Calculated properties

- RbMg₄SbBi₂ (No. 123), on the lattice of CsMg4SbBi2: r²SCAN (remark: doubtful: two programs disagree under PBEsol) average ε_∞ 8.505, directionally averaged long-wavelength refractive index 2.916
- Be₂MgSeS₂ (No. 9), +1.2% uniaxial strain along [001]: r2SCAN+D4 calculated minimum direct band gap 3.521 eV